DFT results

Formula  Symmetry  Theory  Lowest optical-branch frequency at the BZ center (negative for an imaginary mode) [cm^-1]
HfTiHg  P4/nmm  PBEsol  64.04